K2YNb5O15 in Cmmm / HSE06 / electronic contribution to the dielectric constant 4.93 / refractive index 2.22 / optical anisotropy Δn 0.133 / below-gap reflectance 0.144 / electronic polarizability α_e 41.8 Å³ per formula unit
Na3Ca2BiO6 in Fddd / r²SCAN / electron polaron coupling constant α 2.11 / electron polaron stabilization energy 128 meV / electron-polaron mass m_pol 0.79 m_0 / Fröhlich polaron coupling constant for holes 6.01 / average LO phonon energy 59 meV
ZrTa3C4 in Pm-3m / PBEsol with spin–orbit coupling / ħω_max 91 meV
La3SbO4Cl4 in Pmm2, at 300 K / r²SCAN / median mean free path of heat-carrying phonons 8.7 nm / median v_g (heat carriers) 2.3 km s⁻¹ / thermal-conductivity-weighted median phonon lifetime 3.9 ps
FrK4F5 in C2/m / r²SCAN / mean on-site force constant Φ_ii of Fr 52 N/m / mean on-site force constant Φ_ii of K 44 N/m / mean on-site force constant Φ_ii of F 38 N/m
In2GeS in I-42d, at 300 K / r²SCAN+rVV10 / phononic part of the thermal conductivity 8.4 W/(m K) / isotope-pure lattice thermal conductivity (LTC) 8.5 W/(m K) / lattice thermal conductivity including grain-boundary scattering (100 nm grains) 4.1 W/(m K) / phonon thermal diffusivity D_ph 5.8 mm²/s / ρc_v 1.43 MJ/(m³ K) / heat-capacity-weighted anharmonic phonon linewidth as a percentage of frequency 0.88
Sr3CaHf4O12 in Pm, electrons / r²SCAN with spin–orbit coupling / Seebeck coefficient S at T = 600 K and doping concentration 1e+18 cm⁻³ -596 μV/K / Seebeck coefficient S at T = 600 K and doping concentration 1e+19 cm⁻³ -399 μV/K / Seebeck coefficient S at T = 600 K and doping concentration 1e+20 cm⁻³ -219 μV/K / Seebeck coefficient S at T = 600 K and doping concentration 1e+21 cm⁻³ -95 μV/K
schafarzikite (FeSb2O4) / r²SCAN+U (remark: has imaginary modes) / softest phonon mode frequency (negative if unstable) -78 cm-1 / phonon cut-off frequency ν_max 731 cm-1
Co3Sn2S2 in R-3m / r²SCAN (remark: may be too low, without LO-TO splitting) / phonon cut-off frequency ν_max 420 cm-1
Ga2SbP in I-42d / r²SCAN / powder d_eff 89.0 pm/V / largest nonlinear optical coefficient d with fundamental and second harmonic polarised in the same direction 122 pm/V / Miller's rule coefficient Δ 0.063 pm/V
AgSn2As3 in Cc, p-type transport / r²SCAN with spin–orbit coupling (remark: The undoped crystal's own electrons and holes change the coefficient by 10 μV/K or more up to 10¹⁹ per cm³ at 300 K, up to 10²⁰ at 600 K and up to 10²⁰ at 900 K, and the second set's often at heavier doping and lower temperature too. Those values, of which some even have their sign reversed, hang on the overlap, and on giving electrons and holes the same relaxation time. r2SCAN can close a real gap. HSE06 gives these bands a gap of 0.04 eV) / Seebeck coefficient S at T = 600 K and doping concentration 1e+18 cm⁻³ -24 μV/K / Seebeck coefficient S at T = 600 K and doping concentration 1e+19 cm⁻³ -3 μV/K / Seebeck coefficient S at T = 600 K and doping concentration 1e+20 cm⁻³ 97 μV/K / Seebeck coefficient S at T = 600 K and doping concentration 1e+21 cm⁻³ 51 μV/K
Te2Se in P6_3mc, at 300 K / r²SCAN+rVV10 / phonon thermal conductivity along the a axis 2.5 W/(m K) / lattice thermal conductivity κ_l in the b direction 2.5 W/(m K) / LTC along the c-axis 0.71 W/(m K)
MgNiO3 in R-3, p-type transport / r²SCAN+U with spin–orbit coupling / maximum S²σ/τ at 300 K 26 ×10¹⁰ W/(m K² s) / maximum S²σ/τ at 600 K 29 ×10¹⁰ W/(m K² s) / maximum S²σ/τ at 900 K 28 ×10¹⁰ W/(m K² s)
Ba2CdB6O12 in R-3, holes / r²SCAN with spin–orbit coupling / Seebeck coefficient S at T = 600 K and doping concentration 1e+18 cm⁻³ 783 μV/K / Seebeck coefficient S at T = 600 K and doping concentration 1e+19 cm⁻³ 585 μV/K / Seebeck coefficient S at T = 600 K and doping concentration 1e+20 cm⁻³ 386 μV/K / Seebeck coefficient S at T = 600 K and doping concentration 1e+21 cm⁻³ 186 μV/K
Na2ZnSi3O8 in P2_1 / HSE06 / electronic contribution to the dielectric constant 2.42 / refractive index 1.55 / optical anisotropy Δn 0.023 / below-gap reflectance 0.047 / electronic polarizability α_e 13.5 Å³ per formula unit
MnPS3 in C2/m, at 600 K / r²SCAN+rVV10 / median speed of heat-carrying phonons along the highest-κ direction 3.0 km s⁻¹ / median heat-carrier lifetime in the most thermally conductive direction 6.2 ps
praseodymium orthotantalate (PrTaO4) in P2_1/c / r²SCAN / shortest Ta–O bond length 1.91 Å / shortest Pr–O bond length 2.35 Å
MgCdTeSe in R3m / r²SCAN+rVV10 and r²SCAN / position of the strongest infrared absorption band 248 cm-1 / integrated molar absorption coefficient of the strongest IR band 401 km/mol / total IR intensity 846 km/mol / frequency of the highest polar LO mode 279 cm-1
Ruddlesden-Popper distrontium stannate in I4/mmm, mobile electrons / r²SCAN with spin–orbit coupling / maximum S²σ/τ at 300 K 2.5 ×10¹⁰ W/(m K² s) / maximum S²σ/τ at 600 K 7.0 ×10¹⁰ W/(m K² s) / maximum S²σ/τ at 900 K 13 ×10¹⁰ W/(m K² s)
ZnIn2Te3S in P1, at 300 K / r²SCAN+rVV10 / phonon thermal conductivity along the a axis 4.0 W/(m K) / lattice thermal conductivity κ_l in the b direction 4.3 W/(m K) / LTC along the c-axis 4.3 W/(m K)
SnBS3 in P2_1/c, mobile electrons / HSE06 with spin–orbit coupling / Seebeck coefficient S at T = 600 K and doping concentration 1e+18 cm⁻³ -589 μV/K / Seebeck coefficient S at T = 600 K and doping concentration 1e+19 cm⁻³ -392 μV/K / Seebeck coefficient S at T = 600 K and doping concentration 1e+20 cm⁻³ -205 μV/K / Seebeck coefficient S at T = 600 K and doping concentration 1e+21 cm⁻³ -68 μV/K
Ca2(BO3)Cl in P2_1/c / r²SCAN / electron polaron coupling constant α 2.40 / electron polaron stabilization energy 139 meV / electron-polaron mass m_pol 0.81 m_0 / Fröhlich polaron coupling constant for holes 8.30 / average LO phonon energy 56 meV
tungsten(IV) telluride (WTe2) in Pmn2_1 / r²SCAN with spin–orbit coupling (remark: The undoped crystal's own electrons and holes change the coefficient by 10 μV/K or more up to 10²⁰ per cm³ at 300 K, up to 10²¹ at 600 K and up to 10²¹ at 900 K, and the second set's often at heavier doping and lower temperature too. Those values, of which some even have their sign reversed, hang on the overlap, and on giving electrons and holes the same relaxation time. r2SCAN can close a real gap. HSE06 gives these bands no gap) / Seebeck coefficient S of the undoped material at 300 K -19 μV/K / Seebeck coefficient S of the undoped material at 600 K -33 μV/K / Seebeck coefficient S of the undoped material at 900 K -31 μV/K
Nd2O2Te in I4/mmm, holes / HSE06 / Seebeck coefficient S at T = 600 K and doping concentration 1e+18 cm⁻³ 703 μV/K / Seebeck coefficient S at T = 600 K and doping concentration 1e+19 cm⁻³ 504 μV/K / Seebeck coefficient S at T = 600 K and doping concentration 1e+20 cm⁻³ 308 μV/K / Seebeck coefficient S at T = 600 K and doping concentration 1e+21 cm⁻³ 125 μV/K
D019 WCo3 in P6_3/mmc, at 600 K / r²SCAN / median mean free path of heat-carrying phonons 12 nm / median v_g (heat carriers) 2.2 km s⁻¹ / thermal-conductivity-weighted median phonon lifetime 5.8 ps
K2C6O4Br2·2H2O in P2_1/c / HSE06 / electronic contribution to the dielectric constant 2.97 / refractive index 1.72 / optical anisotropy Δn 0.237 / below-gap reflectance 0.071 / electronic polarizability α_e 24.4 Å³ per formula unit
CrGeSe3 in R-3, at 300 K / r²SCAN+rVV10 / ω at 50% κ_ph accumulation 47 cm-1 / ω at 90% κ_ph accumulation 78 cm-1
TiP2S6 in R3 / r²SCAN+rVV10 and r²SCAN (remark: signs depend on the cell's orientation) / piezoelectric constant d11 -0.2 pC/N / piezoelectric constant d14 6.2 pC/N / piezoelectric constant d15 5.8 pC/N / piezoelectric constant d22 0.1 pC/N / piezoelectric constant d31 -0.1 pC/N / piezoelectric constant d33 0.5 pC/N
Y2MnPdO6 in P2_1/c, at 300 K / r²SCAN+U / lattice thermal conductivity κ_L of an individual 100 nm crystallite along the a axis 3.2 W/(m K) / grain-interior phonon thermal conductivity parallel to b at 100 nm grain size 3.7 W/(m K) / lattice thermal conductivity along the c axis within a single 100 nm grain 3.0 W/(m K)
KC3O3 in Fddd, electrons / r²SCAN with spin–orbit coupling (remark: The undoped crystal's own electrons and holes change the coefficient by 10 μV/K or more up to 10¹⁸ per cm³ at 900 K, and the second set's often at heavier doping and lower temperature too. Those values hang on the gap, and on giving electrons and holes the same relaxation time. r2SCAN usually makes a gap too narrow. HSE06 gives these bands a gap of 1.79 eV) / Seebeck coefficient S at T = 300 K and doping concentration 1e+18 cm⁻³ -704 μV/K / Seebeck coefficient S at T = 300 K and doping concentration 1e+19 cm⁻³ -506 μV/K / Seebeck coefficient S at T = 300 K and doping concentration 1e+20 cm⁻³ -310 μV/K / Seebeck coefficient S at T = 300 K and doping concentration 1e+21 cm⁻³ -126 μV/K
LaScTe3 in Pnma, at 300 K / r²SCAN+rVV10 / lattice thermal conductivity κ_L of an individual 100 nm crystallite along the a axis 1.1 W/(m K) / grain-interior phonon thermal conductivity parallel to b at 100 nm grain size 0.92 W/(m K) / lattice thermal conductivity along the c axis within a single 100 nm grain 0.76 W/(m K)
CaAg2Te2 in P-3m1, p-type transport / HSE06 with spin–orbit coupling / Seebeck coefficient S at T = 900 K and doping concentration 1e+18 cm⁻³ 607 μV/K / Seebeck coefficient S at T = 900 K and doping concentration 1e+19 cm⁻³ 412 μV/K / Seebeck coefficient S at T = 900 K and doping concentration 1e+20 cm⁻³ 232 μV/K / Seebeck coefficient S at T = 900 K and doping concentration 1e+21 cm⁻³ 83 μV/K